First-principles data

ordered Mg0.5Zn0.5O (space group R3m), +3% equibiaxial strain in (0001), other strain components zero / DFT-PBE (remark: without LO-TO splitting) / highest phonon wavenumber at q = 0 (without LO–TO splitting): 496 cm⁻¹
ordered CuGa0.5Al0.5O2 (space group C2/m) / PBE+U (remark: doubtful) / harmonic mean of the directional hole effective masses: 2.622 m0
MnAu2 (space group I4/mmm) / AM05 / cell volume per atom: 16 A^3/atom
Pb2SnTiO6 (space group R3m) / DFT-PBE / E_f: -1.7 eV atom⁻¹